monoclinic Au<sub>3</sub>In<sub>2</sub>Bi (C2/m)
functional: PBE
E<sub>form</sub>: -0.05 eV atom⁻¹

(10-10)-oriented rhombohedral PtAu surface (R-3m), 4.9 Å thick
functional: PBEsol
⟨d<sub>NN</sub>⟩: 2.659 angstrom
z<sub>max</sub> − z<sub>min</sub> of the slab's atomic positions: 3.228 angstrom
closest atom–atom distance: 2.624 angstrom

trigonal Se (P3<sub>1</sub>21), neutral single vacancy, 27-site supercell
functional: PBE+D3(BJ)
mean outward displacement of first-shell atoms from the defect site: -0.119 angstrom
largest displacement of a host atom: 0.154 angstrom

NiPt, (100)-oriented film, approximately 9 Å thick, {111} in cubic notation, with copper replacing the outermost platinum
functional: PBE
DOS within ~0.2 eV of E<sub>F</sub>: 1.310 states/eV per atom
spin polarisation of the electronic states near the Fermi level: -61.87 %
maximum atom-resolved spin moment: 0.725 μB

tetragonal CuO (P4<sub>2</sub>/mmc)
functional: LDA
DOS within ~0.2 eV of E<sub>F</sub>: 0.553 states/eV per atom
average v<sub>F</sub>: 3.008 10⁵ m/s

trigonal ordered PtSe<sub>1.5</sub>Te<sub>0.5</sub> (P3m1), free-standing 2D crystal, 2-layer
functional: PBE+D3(BJ)
remark: doubtful
WF: 5.14 eV

monoclinic ordered In<sub>0.75</sub>Ga<sub>0.25</sub>Se (Pm), free-standing 2D crystal, 1L
functional: r2SCAN+D4
remark: doubtful
directional harmonic mean hole mass ⟨1/m<sub>h</sub>*⟩⁻¹: 6.069 m₀

rock-salt YN (Fm-3m), (110) surface, 8.6 Å film
functional: LDA
remark: doubtful: it includes the strain energy of another functional's geometry
γ<sub>surf</sub>: 2.69 J m⁻²

tetragonal B<sub>2</sub>PN (P-4m2), silicon replacing boron, 6.25% Si doping
functional: HSE06
remark: doubtful
net spin magnetisation per cell: 0.000 μB
maximum atom-resolved spin moment: 0.000 μB

rhombohedral ordered Hf<sub>0.5</sub>Zr<sub>0.5</sub>C (R-3m), neutral vacancy on the carbon sublattice, 28-site supercell
functional: PBEsol
DOS within ~0.4 eV of E<sub>F</sub>: 0.194 states/eV per atom

Co4GeSi3 (R3), neutral Co vacancy (next to 6 Co, 1 Ge and 6 Si), 32-atom cell, from the pure elements
functional: PBE
ΔE<sub>f</sub>: 1.33 eV

orthorhombic MgAl<sub>2</sub> (Cmmm), neutral vacancy on the aluminum sublattice (site 2 of 3), 36-site supercell
functional: PBEsol
DOS within ~0.4 eV of E<sub>F</sub>: 0.415 states/eV per atom